Simulation summary

1. Ba$_{2}$Rh$_{2}$Si$_{5}$Ge [Amm2]: r²SCAN density of states N(E) averaged over approximately E$_{F}$ ± 0.4 eV 0.384 states/eV per atom, max. Γ phonon freq. (computed cell) 339.2 cm^-1, mixing energy relative to BaRhGe$_{3}$ and BaRhSi$_{3}$ in the I4mm structure -9.451 meV per atom
2. SrCu [R-3m]: MS1 (remark: doubtful) ⟨v$_{F}$⟩ 4.690 10⁵ m/s
3. Ag$_{2}$CaSnS$_{4}$ [I$\bar{4}$2m]: r²SCAN volume per atom 25.6 A^3/atom
4. Ga3B2As5 [I-4m2], on the lattice of Al3B2As5: HSE06 calculated lowest direct band-gap energy E$_{dir}$ 1.003 eV
5. Zn$_{2}$Ga$_{2}$Sn$_{2}$BiSb$_{5}$ [C2]: HSE06 ΔH$_{f}$ -0.10 eV/atom
6. Rb$_{3}$Al$_{2}$GaBi$_{3}$H$_{3}$ [R3]: HSE06 hole effective mass (harmonic mean over directions) 0.111 m0, mixing energy relative to RbGaBiH and RbAlBiH in the P3m1 structure 1.420 meV per atom
7. Si$_{4}$GeSn$_{3}$ [P2]: LDA lowest optical phonon frequency at Γ (imaginary shown as negative) 57.68 cm^-1
8. In$_{5}$P$_{2}$As$_{3}$ [R3m]: GGA-PBEsol modulus of rigidity (Hill average) 28.42 GPa, Young's modulus E in the Hill approximation 73.55 GPa, elastic stiffness constant C$_{11}$ 103.5 GPa, elastic stiffness constant C$_{12}$ 40.88 GPa, elastic stiffness constant C$_{13}$ 34.15 GPa, elastic stiffness constant C$_{33}$ 110.8 GPa
9. B2 MnPd [Pm-3m], +3.6% shear strain between [110] and [001]: GGA-PBEsol (remark: not the ground state) net spin moment 2.18 μ_B/atom
10. brownmillerite Sr$_{2}$In$_{2}$O$_{5}$, (100) plane strained biaxially by +1.2%: r²SCAN longest In–neighbour distance in the first coordination sphere 2.247 Å, (100) out-of-plane strain -1.211 %
11. Al$_{2}$IBr [C2/m]: r2SCAN+D3(BJ) calculated E$_{gap}$ 0.55 eV
12. Al$_{5}$P$_{3}$Bi$_{2}$ [R3m]: r2SCAN+D4 ΔH$_{f}$ -0.30 eV/atom